Simulation summary

Within OFR2, MgLaCuP2 in P3m1, #156 is found to have an average electron effective mass of 0.51 m_0.

Within TM, MgCuGaSe3 in Cm is found to have a theoretical energy band gap of 0.40 eV.

Ti5MoCN5 in P3m1, #156 was studied in GGA-PBEsol, where its volume equals 9.5 Å3/atom.

CaSc3N in Pm-3m, #221 was studied in GGA-PBEsol, where its compression modulus equals 74 GPa.

Within r²SCAN, SrCaCd2 in Fm-3m (on the lattice of SrCaAg2) is found to have an average nearest-neighbor distance ⟨dNN⟩ of 3.292 Å and a Cd-site bond length averaged over the 8 nearest neighbours of 3.292 Å.

HfPtS4 in P-3m1 (+2% biaxial strain in the (0001) plane, other dimensions held) was studied in HSE06+D3, where its theoretical smallest valence-to-conduction band gap at the same k-point equals 2.142 eV, its energy relative to the unstrained structure equals 10.38 meV atom⁻¹ and its direction-averaged in-plane stress σip (positive for tension) equals 4.004 GPa.

Within GGA-PBEsol, RbAuS2 in Pmmm is found to have a compression modulus of 27 GPa.

Within r²SCAN, Ca5B3O9F in Cm (at 4 GPa) (remark: without LO-TO splitting) is found to have a highest-frequency Γ mode without LO–TO splitting of 1371 cm⁻¹.

WRh4 in I4/mmm, #139 was studied in LDA (VWN), where its theoretical energy band gap equals 0.00 eV.

RuRh3 in Pm-3m was studied in PET-OMAD-S (machine-learned potential), where its modulus of rigidity (Hill average) equals 187.6 GPa, its Hill Young's modulus EH equals 462.3 GPa, its ω_max(Γ) of the simulation cell equals 212.8 cm⁻¹, its mixing energy relative to Rh and Ru in the Fm-3m structure equals 17.32 meV atom⁻¹, its isotropic Poisson ratio (VRH) equals 0.232 and its polycrystalline longitudinal sound velocity equals 6.517 km s⁻¹.

Within HSE, Si4C3Ge in I-42m, #121 (under uniaxial strain of +1.6% in the [001] direction, other dimensions fixed) is found to have a theoretical energy band gap of 0.80 eV.

ZnIr2Sn2 in P-3m1 was studied in r2SCAN+SOC, where its density of states within about 0.2 eV of the Fermi energy equals 0.381 states/eV per atom.

Li2Cd2BrCl5 in P1, #1 was studied in r2SCAN+rVV10, where its average electron effective mass equals 0.43 m_0.

Within PET-MAD-S 1.6 (machine-learned potential), Sr2Zn in I4/mcm, #140 is found to have a frequency of the lowest Γ-point optical mode (negative values denote imaginary frequencies) of 51.98 cm⁻¹.

HfTa2WO10 in P4 (on the lattice of HfV2WO10) was studied in PBEsol+U, where its theoretical smallest valence-to-conduction band gap at the same k-point equals 2.010 eV.

CdPbSeTe in P3m1, #156 (pressure: 1.5 GPa) was studied in r2SCAN+D3(BJ), where its length of lattice vector a equals 4.298 Å, its c equals 16.07 Å, its theoretical density equals 6.796 g/cc, its average nearest-neighbor distance ⟨dNN⟩ equals 2.787 Å, its shortest Pb nearest-neighbour distance equals 2.816 Å and its maximum distance from Pb to its first-shell neighbors equals 3.008 Å.